[r2SCAN meta-GGA] Mg5ZnIn8 [I-4]: width of hyperbolic range = 0.00 eV, mean interband ε2 from 800 to 2500 nm = 89
[r2SCAN meta-GGA] Li4AgGe [Cmcm]: width of hyperbolic range = 0.18 eV, mean interband ε2 from 800 to 2500 nm = 23
[r2SCAN meta-GGA] La₂Pd₅Al₃ [Ibam]: width of hyperbolic range = 0.00 eV, mean interband ε2 from 800 to 2500 nm = 43
[r2SCAN+rVV10] Sr2AgBi [P4/mmm]: width of hyperbolic range = 0.00 eV, mean interband ε2 from 800 to 2500 nm = 17
[r2SCAN meta-GGA] MgCu₂Zn₂ [R3̄m]: width of hyperbolic range = 0.00 eV, mean interband ε2 from 800 to 2500 nm = 12